First-principles data

| Formula | Symmetry | Case | Method | Remark | Result |
|---|---|---|---|---|---|
| CaZnGa6 | #123 | - | DFT-PBEsol | - | lowest optical phonon at the zone centre (negative if imaginary) -49.69 cm⁻¹ |
| BNbO4 | F-43m | - | DFT (r2SCAN) | doubtful | hole mass (harmonic mean over directions) 2.094 m_e |
| Y2Cu2Te3S | #8 | - | DFT-PBEsol | - | volume 24.6 Å³/atom |
| InGa5AlSb7 | #160 | - | rev-vdW-DF2 | - | computed band gap 0.00 eV |
| Pd7Pb | #139 | - | MS-B86bl | - | density of states within about 0.2 eV of the Fermi level 1.210 states/eV per atom |
| In5AlSb5As | P3m1 | - | DFT (r2SCAN) | - | volume 33.1 Å³/atom |
| YLa2Ga3 | #123 | - | MACE-MPA-0 (machine-learned potential) | - | elastic constant C44 35.35 GPa; Poisson's ratio (Hill average) 0.311; longitudinal speed of sound in a polycrystal 3.810 km/s; transverse speed of sound in a polycrystal 1.994 km/s; elastic Debye temperature 225.8 K |
| Ag4TeS7 | #1 | +3.6% biaxial strain in the (001) plane | DFT (r2SCAN) | - | longest distance from Te to its first shell of neighbours 2.415 Å; strain normal to the (001) plane -3.011 % |
| Mg2SeTe | #123 | - | vdW-DF2 | - | shear modulus (Hill average) 30.80 GPa; Young's modulus (Hill average) 75.44 GPa; elastic constant C11 89.68 GPa; elastic constant C12 18.01 GPa; elastic constant C13 28.51 GPa |
| In6P5As | #21 | - | DFT (r2SCAN) | - | hole mass (harmonic mean over directions) 0.144 m_e |
| SrAgNiZn | R3m | on the lattice of SrIrNiZn | DFT (LDA) | - | density of states within about 0.2 eV of the Fermi level 0.467 states/eV per atom; mean Fermi velocity 4.865 10⁵ m/s |
| SrPbCu2As2 | #164 | - | WC | - | density of states within about 0.2 eV of the Fermi level 0.229 states/eV per atom |
| Ca2N2F | #15 | - | PET-MAD-S 1.6 (machine-learned potential) | - | volume 14.7 Å³/atom |
| CsInS2 | #166 | - | vdW-DF2 | - | shear modulus (Hill average) 15.61 GPa; Young's modulus (Hill average) 41.04 GPa; elastic constant C11 51.52 GPa; elastic constant C12 31.75 GPa; elastic constant C13 23.09 GPa |
| WMo2AlN4 | #156 | - | PET-OMAD-S (machine-learned potential) | - | lowest optical phonon at the zone centre (negative if imaginary) 40.46 cm⁻¹ |
| B2Al4P3As3 | P3m1 | - | DFT (r2SCAN) | - | density 3.304 g/cm³; mean distance to the nearest neighbour 2.242 Å; lattice constant a 3.716 Å; lattice constant c 18.80 Å; mean distance from the B site to its 4 nearest neighbours 2.197 Å |